Simulation summary

With the Bethe-Salpeter equation for an X-ray absorption spectrum (on r2SCAN's bands), we obtain for Na<sub>2</sub>(H<sub>2</sub>O<sub>2</sub>)(PF<sub>6</sub>)<sub>2</sub> (space group P-1) a X-ray absorption cross section at the first maximum of the oxygen K edge from the Bethe–Salpeter equation of 6.08 Mb. Calculations on Mg<sub>3</sub>Zn<sub>9</sub>As<sub>8</sub> (space group I2<sub>1</sub>2<sub>1</sub>2<sub>1</sub>) (ISPIN = 1) with r2SCAN+rVV10 yield a crystallographic density D<sub>x</sub> of 5.04 g cm⁻³ and an E<sub>coh</sub> per atom of 2.59 eV/atom. Calculations on SiOS (space group I-43m) with r2SCAN, at 300 K with vibrations yield a r2SCAN volume at 300 K including vibrational effects of 24.92 A^3/atom. With HSE06 hybrid DFT, we obtain for Hf<sub>2</sub>TiO<sub>6</sub> (space group Pbcn) (temperature: 300) a κ<sub>L</sub> along the highest-κ<sub>L</sub> direction (BTE, HSE06, 300 K) of 5.00 W/m-K, a direction-averaged LTC in the isotopically pure limit at 300 K (phonon BTE at the HSE06 level) of 4.29 W/m-K, a relative contribution of four-phonon processes to the scattering of heat-carrying modes at 300 K, from the Boltzmann transport equation with HSE06 of 4.5 %, a MFP below which phonons contribute 50% of κ<sub>lat</sub> at 300 K (HSE06, BTE) of 29.0 nm, an a-axis lattice thermal conductivity at 300 K (BTE, HSE06) of 4.80 W/m-K and a bb component of the lattice thermal conductivity tensor at 300 K (BTE with HSE06 force constants) of 3.01 W/m-K. Calculations on the (011) facet of Tl<sub>3</sub>VSe<sub>4</sub> (space group Pnma) with r2SCAN meta-GGA yield a γ<sub>surf</sub> of 0.13 J m⁻². With r2SCAN meta-GGA, we obtain for MgZnSiO<sub>4</sub> (space group R3) a shear modulus μ of 37 GPa and a modulus of elasticity in tension of 101 GPa. Calculations on SrCr2VO6 (space group Cmc21) (temperature: 300) with Boltzmann equation in PET-OMat, on a structure that the potential relaxed and DFT didn't yield a directionally averaged lattice contribution to the thermal conductivity at 300 K (MLFF + BTE) of 6.67 W/m-K, a phonon thermal conductivity in the direction of highest conductivity at 300 K from Boltzmann transport calculations with an ML potential of 8.94 W/m-K, a LTC in the most thermally resistive direction at 300 K from the phonon Boltzmann equation with MLIP force constants of 2.80 W/m-K, a lattice thermal conductivity anisotropy ratio κ<sub>max</sub>/κ<sub>min</sub> at 300 K (BTE, machine-learned potential) of 3.20, a κ<sub>L</sub>,avg (300 K, isotopically pure, BTE, MLIP) of 6.69 W/m-K and a mean frequency-normalised phonon linewidth at 300 K from MLIP-based Boltzmann transport of 1.56 %. With r2SCAN meta-GGA, we obtain for the (100) facet of calcium pyrovanadate (space group P-1) an ionization potential of 7.08 eV. Calculations on the (110) facet of Be<sub>2</sub>PoTe (space group I-42d) with r2SCAN meta-GGA yield a γ<sub>surf</sub> of 0.39 J m⁻². Calculations on ErMg<sub>2</sub>Hg<sub>3</sub> (space group P-3m1) with DFT-LDA yield a crystallographic density D<sub>x</sub> of 11.04 g cm⁻³ and a total density of states (TDOS) at E<sub>F</sub> of 0.39 per eV per atom. Calculations on DyCo3B2 (space group P6/mmm, No. 191) with r2SCAN meta-GGA yield a shear modulus μ of 142 GPa and a modulus of elasticity in tension of 348 GPa. Calculations on Ta2WB2 (space group P4/mbm) with r2SCAN meta-GGA yield a V/N of 12.2 A^3/atom. Calculations on TiSnO<sub>4</sub> (space group I-4m2) with HSE06 hybrid DFT yield a calculated bandgap of 4.01 eV. With HSE06 hybrid DFT, we obtain for Sr2TiTa2MoO12 (space group P3) a clamped-ion dielectric permittivity ε(∞) of 3.74, a min ω<sub>opt</sub>(Γ) of 37 cm⁻¹ and an ω<sub>max</sub>(Γ) with LO–TO splitting of 856 cm⁻¹. With r2SCAN+rVV10, we obtain for alpha-GeTe (space group R3m) (temperature: 300) a lattice thermal conductivity along the most conductive direction at 300 K (BTE, r2SCAN) of 4.58 W/m-K, a lattice contribution to the thermal conductivity at 300 K (directional average, single isotope per element, r2SCAN + BTE) of 4.06 W/m-K, a four-phonon contribution to the total scattering rate of heat-carrying phonons at 300 K (BTE, r2SCAN) of 15.0 %, a cutoff MFP giving half of the total lattice thermal conductivity at 300 K by the BTE with the r2SCAN meta-GGA of 13.6 nm, an a-axis lattice thermal conductivity at 300 K (r2SCAN, phonon BTE) of 4.58 W/m-K and a component of the lattice thermal conductivity tensor along b at 300 K (DFT-r2SCAN, BTE) of 4.58 W/m-K. Experimentally, it has a thermal conductivity of 4.4 W/(m K). Calculations on ScIn2S4 (space group Imma) (temperature: 700, phases: crystal) with r2SCAN+rVV10 yield a DFT-MD volume of the crystalline solid at 700 K of 23.77 A^3/atom. With phonons alone in r2SCAN, at 300 K, we obtain for Y<sub>2</sub>BC<sub>2</sub> (space group I4/mmm) a r2SCAN electron mean free path at 300 K of 5.2 nm. Calculations on V<sub>3</sub>SbO<sub>10</sub> (space group Pc) with r2SCAN+rVV10 yield a formation energy of -2.25 eV/atom. With phonons at Γ and the response to a field (r2SCAN), we obtain for Ru<sub>2</sub>ZnGa<sub>4</sub>Ge (space group P4<sub>2</sub>/m) (temperature: 600, bands: hse06, carriers: holes, doping: 19) an AMSET input static dielectric constant ε<sub>0</sub> of 36.1 and an effective phonon energy for polar optical scattering of 27 meV. Calculations on half-Heusler HfPtGe (space group F-43m) with r2SCAN meta-GGA yield a formation energy of -1.07 eV/atom. Calculations on Mg<sub>2</sub>Ag<sub>3</sub>In (space group P-3m1) with r2SCAN meta-GGA yield a V/N of 18.5 A^3/atom. Calculations on TiNbVO<sub>6</sub> (space group P2<sub>1</sub>) with HSE06, on the structure from r2SCAN, of the electrons alone, at long wavelengths yield a RI of 2.414 and a double refraction of 0.134. Calculations on AuCu3-type MgPd<sub>3</sub> with G0W0@r2SCAN yield a hot-electron lifetime at 2 eV (G0W0) of 7.3 fs, an electron inelastic mean free path λ at 2 eV in the G0W0 approximation of 5.7 nm, an electron inelastic mean free path λ at 5 eV in the G0W0 approximation of 2.3 nm, a G0W0 quasiparticle lifetime of holes 2 eV below the Fermi level of 2.4 fs and a G0W0 hole inelastic mean free path at 2 eV of 0.6 nm. With r2SCAN meta-GGA, we obtain for epsilon-Ti2N (space group P42/mnm) an average interband ε<sub>2</sub> from 800 to 2500 nm of 24.9, a ⟨σ<sub>abs</sub>⟩/V over the 700–1350 nm band for a small sphere in H₂O of 6.4 μm² per μm³ and a ⟨σ<sub>abs</sub>⟩/V over the 400–700 nm band for a small sphere in H₂O of 14.8 μm² per μm³.